Computed values

formula, case, method, remark, result
amorphous Ga-Zn oxide (Ga:Zn = 1:5), O atom (of those within 4 Å) whose 1s level changes most at an O vacancy holding two H (charge 0), r²SCAN ΔSCF, not checked against measurements; a learned potential made the glass; most sites include a lasting rearrangement of the glass, "O 1s core-level shift (CLS) averaged over 8 sites and referenced to the mean O binding energy in the defect-free film -0.34 eV; minimum ΔEB(O 1s) over 8 sites, referenced to the mean for O in the defect-free film -0.91 eV; ΔBE(O 1s) relative to the O mean in the defect-free film (max of 8 sites) 0.62 eV; 1-sigma scatter of the oxygen 1s core-electron binding energy shift (ΔCEBE) across 8 sites 0.55 eV; ΔEB(O 1s) averaged over the 3 sites with a first coordination shell of 1 Ga and 2 Zn, measured from the mean O value in the film without defects -0.37 eV; O 1s XPS binding-energy shift from the element's average in the defect-free film (mean over the 3 sites 3-fold coordinated by Zn) -0.74 eV"
Zr at an Pd site in a-Pd₈₀Si₂₀, mean of the per-site values, r²SCAN, this method missed its lab check; a learned potential made the glass; some hops end in hardly any well; some hops differ from the host atom's; sites were chosen for an easy hop of the host's atom, "Q − Q_self for the vacancy hop, with Pd as the self-diffusing atom (barrier difference less binding) -0.07 eV"
Hf₂Si₂O₅N₂ (amorphous), "reaction Hf-O + HCl → Hf-Cl + H-O of one molecule with one Hf-O bond, attack at the Hf of one HfO4N2 unit, 1.97 Å bond taken as typical, leaving O shared by 2 Hf with a bridging angle of 132°", rev-vdW-DF2 on r²SCAN+rVV10 geometries, the same calculation in r2SCAN+rVV10 missed its lab check on reaction energies; a learned potential made the glass; other bonds change too; the search is unsure in glasses with a metal; the molecule falls apart with no barrier; the attacked bond doesn't fully break, product-state energy with the free molecule plus empty glass as the zero of energy (negative = more stable) 0.41 eV
reaction TiCpCl3* → TiCl3* + (Cp)* on Si-terminated C54-TiSi2(111) precovered with 3.3 (Cp) per nm², supercell area of 1.82 nm², rev-vdW-DF2, "this method missed its lab check on clean surfaces' barriers; only an estimate, as no saddle converged", barrier height from the adsorbed reactant to the transition state 2.62 eV; transition-state energy relative to the gas-phase reactant 1.98 eV
"the aqueous conversion of [Sr(C4H5O6)(H2O)7]⁺ (dodecahedral, singlet, ligand bound by 1 carboxyl O, protonated at alcohol O ×2 and carboxyl O) to [Sr(C4H5O6)(H2O)5]⁺ (dodecahedral, singlet, ligand bound by 2 alcohol OH and 1 carboxyl O, protonated at carboxyl O and coordinated alcohol O ×2)", "balanced by liquid water; ligand, in any protonation state: L-tartrate", r²SCAN-D4/SMD//B3LYP-D4 with no outer waters, not checked against measurements, Gibbs energy change under standard-state conditions at 25 °C 14.7 kJ mol⁻¹
an extra Au atom in amorphous Si3N4, mean over cells' lowest sites, PBEsol on r²SCAN geometries, not checked against measurements; a learned potential made the glass; the guest binds to a flaw of the glass in some cells, transition level (+/−) above Ev 1.39 eV
Y₂Si₂O₇ (amorphous), "one H2 molecule, most stable site in a single supercell, center 2.52 Å from the nearest unperturbed host atom, shortest guest–host distance d(H–O) = 2.38 Å", r²SCAN+rVV10, not checked against measurements; a learned potential made the glass, "solution energy (relative to the free gas, negative if bound) -0.08 eV; solution-energy zero-point correction ΔE_ZPE 0.13 eV"
reaction IrF6* → IrF5* + F* on Si-terminated IrSi(011) (axes b < a < c) precovered with 3.8 N(CH3)2 per nm², supercell area of 1.57 nm², harmonic transition-state theory on rev-vdW-DF2, "this method missed its lab check on clean surfaces' barriers; the layer rearranges into a higher form than its reference, and a lower one may exist; may be too fast, as any rise to the separated fragments isn't counted", base-10 logarithm of the forward reaction rate constant in s⁻¹ at 200 °C 7.6; base-10 logarithm of the forward reaction rate constant in s⁻¹ at 300 °C 8.5; base-10 logarithm of the forward reaction rate constant in s⁻¹ at 400 °C 9.0